Simulation summary

Within HISS, Ru in an interstitial position in monoclinic HfO2 (total magnetization (μB): 2 for q = +4, 1 for q = +3) (remark: an unsure charge correction; this method missed its lab check) is found to have a charge-state transition level (+3/+4) referenced to the VBM of 1.30 eV and a charge-state transition level (+3/+4) under the CBM of 5.28 eV.
Within r2SCAN, Tc on Si's site in 4H-SiC in P63mc (on the quasi-cubic site of Si, net spin 2 μB at charge +1 and 1 μB at charge 0) (remark: this method missed its lab check) is found to have a charge-state transition level (0/+1) referenced to the VBM of 1.39 eV and a charge-state transition level (0/+1) under the CBM of 1.22 eV.
substitutional defect Mo_Te in an unsupported 2H-MoTe2 sheet one monolayer thick was studied in HSE06 (remark: such values missed their lab check), where its charge-state transition level (-1/0) referenced to the VBM equals 1.00 eV, its charge-state transition level (-1/0) under the CBM equals 0.57 eV and its vacuum-referenced (0/-1) charge transition level equals -4.22 eV.
O_i in a-In-Ga-Zn-O (In:Ga:Zn = 1:1:4) (at a site where it rests at charge 0 as a peroxide ion, with O bonded to Zn at 1.94 Å, Zn at 2.02 Å, Zn at 2.26 Å, and O bonded to In at 2.11 Å, In at 2.19 Å) was studied in HSE06 (remark: a learned potential made the glass; not checked against measurements, and a related check on crystals missed; one site in one model), where its charge-state transition level (-2/0) referenced to the VBM equals 1.58 eV.
Zn in an interstitial position in HfSiO4 in I41/amd, tetragonal was studied in HSE06 (remark: a lower state may be missing; the host's gap may be too narrow; this method missed its lab check), where its charge-state transition level (0/+2) referenced to the VBM equals 5.16 eV, its charge-state transition level (0/+2) under the CBM equals 2.06 eV, its charge-state transition level (-2/0) referenced to the VBM equals 6.05 eV and its charge-state transition level (-2/0) under the CBM equals 1.16 eV.
Within DD-PBE0 on r2SCAN geometries, an extra Ga atom in amorphous Al2O3 (mean over cells' lowest sites) (remark: not checked against measurements; a learned potential made the glass) is found to have a charge-state transition level (+1/+3) referenced to the VBM of 3.87 eV.
Pt in an interstitial position in monoclinic ZrO2 was studied in DD-RSH-CAM (remark: a lower state may be missing; spin-orbit coupling matters here, and is left out; less sure for a partly filled d or f shell; this method missed its lab check), where its charge-state transition level (0/+2) referenced to the VBM equals 4.17 eV and its charge-state transition level (0/+2) under the CBM equals 2.11 eV.
Substitutional Cl on the N site in sinoite (Si2ON2) was studied in r2SCAN with HSE06 band edges (remark: the host's gap may be too narrow; the carriers probably lie mostly on the host's atoms), where its charge-state transition level (0/+2) referenced to the VBM equals 2.79 eV, its charge-state transition level (0/+2) under the CBM equals 3.82 eV, its charge-state transition level (-1/0) referenced to the VBM equals 4.10 eV, its charge-state transition level (-1/0) under the CBM equals 2.52 eV, its charge-state transition level (-2/-1) referenced to the VBM equals 4.58 eV and its charge-state transition level (-2/-1) under the CBM equals 2.03 eV.
Substitutional As on the Ge site in cristobalite-like GeSe2 in I-42d, tetragonal was studied in G0W0 from r2SCAN + r2SCAN+rVV10 relaxation energies (remark: a charge may not be stable; not converged with the cell's size; not checked against measurements), where its charge-state transition level (0/+1) referenced to the VBM equals 1.24 eV and its charge-state transition level (-1/0) referenced to the VBM equals 1.33 eV.
Within HSE06, Ag in an interstitial position in β-Ga2O3 in C2/m, monoclinic (remark: a lower state may be missing; less sure for a partly filled d or f shell; the host's gap may be too narrow; this method missed its lab check) is found to have a charge-state transition level (+2/+3) referenced to the VBM of 0.64 eV, a charge-state transition level (+2/+3) under the CBM of 3.58 eV, a charge-state transition level (+1/+2) referenced to the VBM of 1.00 eV and a charge-state transition level (+1/+2) under the CBM of 3.22 eV.
Within HSE06, substitutional Cr on the Cd site in hexagonal CdS (remark: less sure for a partly filled d or f shell; this method missed its lab check) is found to have a charge-state transition level (0/+1) referenced to the VBM of 0.83 eV and a charge-state transition level (0/+1) under the CBM of 1.40 eV. Experiment gives CdS (P63mc) a defect level above the valence band of 1.47 eV (for Cr, donor (0/+), substitutional on cation site).
Within DD-RSH-CAM, Sb on S's site in 2H-MoS2 in P63/mmc (remark: may be too deep; this method missed its lab check) is found to have a charge-state transition level (-1/0) referenced to the VBM of 0.15 eV and a charge-state transition level (-1/0) under the CBM of 1.32 eV.
germanium interstitial in amorphous Al2O3 (cell average, taking the minimum-energy configuration from each cell) was studied in PBEsol on r2SCAN geometries (remark: not checked against measurements; a learned potential made the glass; this method may prefer other sites), where its charge-state transition level (+2/+4) referenced to the VBM equals 0.60 eV and its charge-state transition level (0/+2) referenced to the VBM equals 2.66 eV.
Within r2SCAN with HSE06 band edges, H in an interstitial position in gallium aluminum nitride GaAl7N8 in Cm, monoclinic (chemically ordered alloy) (remark: a lower state may be missing; the host's gap may be too narrow) is found to have a charge-state transition level (-1/+1) referenced to the VBM of 3.15 eV and a charge-state transition level (-1/+1) under the CBM of 2.08 eV.
Within r2SCAN, O interstitial in amorphous In-Zn-O (In:Zn = 1:2) (site relaxing to a peroxide at q = 0, d(O–In) = 2.23, 2.32 Å on the first O and 2.19, 2.29, 2.41 Å on the second) (remark: a learned potential made the glass; not checked against measurements, and a related check on crystals missed; one site in one model) is found to have a charge-state transition level (-2/0) referenced to the VBM of 0.53 eV.
Substitutional Mn on the Hf site in hafnium zirconium oxide HfZrO4 in Pc, monoclinic (total magnetization (μB): 2 for q = +1, 3 for q = 0) was studied in HISS (remark: the spin is unsure; may be a broken-symmetry spin state; this method missed its lab check), where its charge-state transition level (0/+1) referenced to the VBM equals 1.43 eV and its charge-state transition level (0/+1) under the CBM equals 5.07 eV.
Within DD-RSH-CAM + a hydrogenic model with r2SCAN's band mass, substitutional Pb on the In site in indium arsenide InAs (remark: spin-orbit coupling matters here, and is left out; this method missed its lab check) is found to have a charge-state transition level (0/+1) referenced to the VBM of 0.53 eV and a charge-state transition level (0/+1) under the CBM of 0.00 eV.
Substitutional Cu on the Ga site in gallium nitride GaN (most stable geometry for each charge state) was studied in r2SCAN (remark: not checked against measurements), where its charge-state transition level (0/+1) referenced to the VBM equals 0.23 eV, its pressure coefficient of ε(+1/0) − EV equals -1 meV/GPa and its shift per unit pressure of the (+1/0) trap depth measured from the conduction band edge, EC − ET equals 36 meV/GPa.
Within G0W0 from r2SCAN + r2SCAN relaxation energies, substitutional Ti on the B site in zinc-blende BN (remark: less sure for a partly filled d or f shell; the host's gap may be too narrow; not converged with the cell's size; not checked against measurements) is found to have a charge-state transition level (0/+1) referenced to the VBM of 3.82 eV.
Within DD-RSH-CAM, substitutional Si on the O site in alpha-SnO in P4/nmm, tetragonal (remark: an unsure finite-size correction; a charge may not be stable; the host's gap may be too wide; this method missed its lab check) is found to have a charge-state transition level (-2/0) referenced to the VBM of 0.30 eV and a charge-state transition level (-2/0) under the CBM of 0.20 eV.
Within rev-vdW-DF2, Se-doped puckered SnSe monolayer, Se on the Sn sublattice, free-standing (remark: the same atoms are lower as another defect; one charge is never the lowest in HSE06 (negative U); such values missed their lab check) is found to have a charge-state transition level (0/+1) referenced to the VBM of 0.06 eV, a charge-state transition level (0/+1) under the CBM of 0.95 eV and a vacuum-referenced (+1/0) charge transition level of -4.47 eV.
H in an interstitial position in indium phosphide InP was studied in DD-RSH-CAM (remark: this method missed its lab check), where its charge-state transition level (-1/+1) referenced to the VBM equals 1.32 eV and its charge-state transition level (-1/+1) under the CBM equals 0.13 eV.
Within rev-vdW-DF2, the Cl-adatom defect on free-standing monolayer SnS in the puckered phase (remark: one charge is never the lowest in HSE06 (negative U); its spin or shape changed in this method; such values missed their lab check) is found to have a charge-state transition level (0/+1) referenced to the VBM of 0.42 eV, a charge-state transition level (0/+1) under the CBM of 1.09 eV and a vacuum-referenced (+1/0) charge transition level of -4.37 eV.
Vanadium (V, which isn't a vacancy) on Si's site in alpha-quartz SiO2 in P3221 (in its lowest form at each charge) was studied in DD-r2SCAN (remark: not checked against measurements), where its charge-state transition level (0/+1) referenced to the VBM equals 3.83 eV, its pressure coefficient of ε(+1/0) − EV equals 47 meV/GPa and its shift per unit pressure of the (+1/0) trap depth measured from the conduction band edge, EC − ET equals 82 meV/GPa.